First-principles data

crystal, space group, case, theory, mean isomer shift against InSb [mm/s]
tetragonal Ni₃La₂Sb₄, "P4̄m2, tetragonal", 121Sb Mössbauer spectroscopy, r2SCAN, 1.10
Ca5Al2Sb6, Pbam, 121Sb Mössbauer spectrum, r2SCAN+rVV10, 0.93
monoclinic Y₄Sb₂PS, "P2/m, monoclinic", 121Sb Mössbauer spectroscopy, r2SCAN+rVV10, 1.55
tetragonal BiNi₄La₂Sb₃, "P4̄m2, tetragonal", 121Sb Mössbauer spectroscopy, r2SCAN, 1.58
La2Pt4GeSb3, P-4m2, 121Sb Mössbauer spectrum, r2SCAN, 1.76
tetragonal ZnRh₃La₂Sb₄, "P4̄m2, tetragonal", 121Sb Mössbauer spectroscopy, r2SCAN, 1.56
tetragonal Sn₂NbTiSb₂, "P4mm, tetragonal", 121Sb Mössbauer spectroscopy, r2SCAN, 0.15
triclinic SbP₄O₁₂, "P1̄, triclinic", 121Sb Mössbauer spectroscopy, r2SCAN, -1.76
monoclinic RhSr₂Sb₂, "C2/m, monoclinic", 121Sb Mössbauer spectroscopy, r2SCAN+rVV10, 0.91
triclinic CoSb₂O₃Cl₂, "P1̄, triclinic", 121Sb Mössbauer spectroscopy, r2SCAN+rVV10, -4.68
Ra3Mg2Sb4, C2/m, 121Sb Mössbauer spectrum, r2SCAN+rVV10, 0.84
BaAu2Sb2, P21/m, 121Sb Mössbauer spectrum, r2SCAN+rVV10, -0.81